DFT results

DFT (r2SCAN) predicts that a neutral silicon-site vacancy (site 2 of 7) in SnGe₄Si₇ [P3m1, trigonal] (36-site supercell) (remark: doubtful: the moment doesn't fit the electron count, so bands are partly filled on this k-mesh) has a total spin moment ms of the cell of 1.001 μB and a largest local spin magnetic moment μ_spin of 0.159 μB.

r²SCAN+D3(BJ) gives a neutral bromine-site vacancy in KIBr₂ [R3̄m, rhombohedral] (28-site supercell) a total spin moment ms of the cell of 1 μB and a largest local spin magnetic moment μ_spin of 0.467 μB.

hybrid DFT (HSE06) gives a neutral iron-site vacancy (site 1 of 2) in Sr₂LaFe₃O₉ [P3̄m1, trigonal] (45-site supercell) a total spin moment ms of the cell of 31 μB and a largest local spin magnetic moment μ_spin of 3.674 μB.

hybrid DFT (HSE06) gives magnesium on the nickel site in FeNi₂O₄ [Fd3̄m, cubic] (dopant: Mg, 25%) (remark: doubtful) a total spin moment ms of the cell of 6 μB and a largest local spin magnetic moment μ_spin of 4.078 μB.